- RhAl (rhodium aluminide) in Pm-3m, suspended 1.2 nm diameter [110]-oriented nanowire, 36 atoms per unit cell, composition Al18Rh18: PBEsol on rescaled r2SCAN geometries maximum magnetic moment per atomic site 0.00 μ_B
- vapor-phase conversion of Co(CH2CHCH2)(CO)3 and SiH(CH3)3 into CoH(CO)3 and Si(CH2CHCH2)(CH3)3 by exchange of ligands: CCSD(T)//ωB97X-D3(BJ) (remark: not checked against measurements; a large T1 diagnostic) reaction enthalpy ΔH_r (298 K) 94.2 kJ mol⁻¹
- P2O5-SiO2 glass with an atomic ratio Si:P of 8:1 (model composition Si32P4O74), one Ar atom, at one cell's bottleneck, in a ring of 9 Si, 1 P and 10 O atoms, centred 1.56 Å from the nearest atom of the undisturbed glass, closest contact Ar to O 2.63 Å: rev-vdW-DF2 on r2SCAN+rVV10 geometries (remark: not checked against measurements; the glass is a bond-switching model) gas permeation barrier, taken as the maximum insertion energy along the easiest path through the glass with respect to the free gas 1.62 eV, diffusion activation energy E_D (maximum along the most favourable pathway through the glass, measured from the most stable site) 1.89 eV
- interstitial-type H defect near the boundary of non-crystalline La2O3 on non-crystalline SiO2, distance to interface 1 = 4.2 Å, in a-SiO2, CN(O) = 1 at q = +1, CN(Si) = 1 at q = -1: hybrid DFT (HSE06) (remark: one site in one model; not converged with the cell's size; its depth differs with its charge; this method missed its lab check) U_eff = E(q+1) + E(q−1) − 2E(q) at q = 0 -2.40 eV
- an extra Ni atom in amorphous Al3O3N, charge +3, Fermi level at mid-gap, mean over cells' lowest sites: DD-PBE0 on r2SCAN geometries (remark: not checked against measurements; a learned potential made the glass; the glass settled further in some cells) solution energy with a gas-phase Ni atom as reference -0.50 eV
- reaction Zr(MeCp)(CH3)* → Zr(MeCp)* + CH3* on Al-terminated D023-ZrAl3(110): harmonic transition-state theory on rev-vdW-DF2 (remark: this method missed its lab check on barriers) decadic logarithm of the forward rate coefficient in s⁻¹ at 200 °C 8.1, decadic logarithm of the forward rate coefficient in s⁻¹ at 300 °C 9.1, decadic logarithm of the forward rate coefficient in s⁻¹ at 400 °C 9.8, log10 k_b (s⁻¹ per site, unit coverages) at 300 °C 6.9
- amorphous oxide of Ga and Zn in the atomic ratio 1:2, Zn atom (bonded to 4 O; 3.73 Å from the defect) at an O vacancy with one H 3.9 Å away (charge -1; as H on metal; the missing O was bonded to 1 Ga and 3 Zn; the metals nearest to the vacant site are Zn at 1.5 Å, Zn at 1.6 Å, Zn at 1.8 Å, Zn at 2.0 Å and Zn at 3.3 Å): LAK on r2SCAN geometries (remark: such values missed their lab check; a learned potential made the glass; metals trap two of the electrons, and in HSE06 such forms are almost never as stable as charge +1) C_Q (e²qQ/h) of ⁶⁷Zn 12.2 MHz
- reaction Ru(acac)2(CO)2* → Ru(acac)2(CO)* + CO* on Ru(0001) predosed with 5.0 O per nm², 1.59 nm² cell, acac: acetylacetonate: harmonic transition-state theory on rev-vdW-DF2 (remark: this method missed its lab check on clean surfaces' barriers; may be too fast, as any rise to the separated fragments isn't counted) decadic logarithm of the forward rate coefficient in s⁻¹ at 200 °C 9.5, decadic logarithm of the forward rate coefficient in s⁻¹ at 300 °C 10.0, decadic logarithm of the forward rate coefficient in s⁻¹ at 400 °C 10.4